[r2SCAN on HSE06 geometries] w-AlN, N_i–H_i pair, spin-1/2 center with charge +1 and roughly C1 symmetry: N↑ − N↓ summed over all Al atoms = 0.05 electrons, N↑ − N↓ summed over all H atoms = 0.01 electrons, N↑ − N↓ summed over all N atoms = 0.94 electrons
[DD-PBE0 on HSE06 geometries] α-Al2O3 in R-3c, Cl on O's site next to a vacancy of Al, charge -1, spin 1/2, about C1 symmetry: N↑ − N↓ summed over all Al atoms = -0.01 electrons, N↑ − N↓ summed over all Cl atoms = 0.05 electrons, N↑ − N↓ summed over all O atoms = 0.96 electrons
[r2SCAN on HSE06 geometries] diamond cubic Si in Fd-3m, Al on Si's site next to interstitial Fe, charge 0, spin 3/2, about Cs symmetry: N↑ − N↓ summed over all Al atoms = 0.06 electrons, N↑ − N↓ summed over all Fe atoms = 2.60 electrons, N↑ − N↓ summed over all Si atoms = 0.34 electrons
[DFT-HSE06] rutile TiO2 in P42/mnm, Al on Ti's site, charge 0, spin 1/2, about C1 symmetry: N↑ − N↓ summed over all Al atoms = -0.01 electrons, N↑ − N↓ summed over all O atoms = 1.05 electrons, N↑ − N↓ summed over all Ti atoms = -0.05 electrons
[r2SCAN on HSE06 geometries] α-quartz SiO2 in P3221, Al on Si's site next to interstitial Cu, charge -1, spin 1/2, about C2 symmetry (remark: this charge is never the stable one): N↑ − N↓ summed over all Al atoms = 0.00 electrons, N↑ − N↓ summed over all Cu atoms = 0.32 electrons, N↑ − N↓ summed over all O atoms = 0.45 electrons, N↑ − N↓ summed over all Si atoms = 0.22 electrons